Task: estimate the DFT-r2SCAN result for tetragonal ZrOS (evaluated at temperature T = 600 K).
Answer: lattice thermal conductivity (k<sub>L</sub>) 8.1 W/(m K), k<sub>L</sub> (no isotope scattering) 8.2 W/(m K), lattice thermal conductivity at a grain size of 100 nm 6.6 W/(m K), phonon thermal diffusivity D<sub>ph</sub> 2.9 mm²/s, volumetric specific heat at constant volume 2.84 MJ/(m³ K) and heat-capacity-weighted anharmonic linewidth (% of frequency) 2.1

Q: What does r2SCAN+rVV10 give for Ba3SbBO3 (P63/mmc) (at 600 K)?
A: The lattice thermal conductivity (k<sub>L</sub>) is 1.1 W/(m K), the k<sub>L</sub> (no isotope scattering) is 1.1 W/(m K), the lattice thermal conductivity at a grain size of 100 nm is 0.91 W/(m K), the phonon thermal diffusivity D<sub>ph</sub> is 0.69 mm²/s, the volumetric specific heat at constant volume is 1.56 MJ/(m³ K) and the heat-capacity-weighted anharmonic linewidth (% of frequency) is 6.9.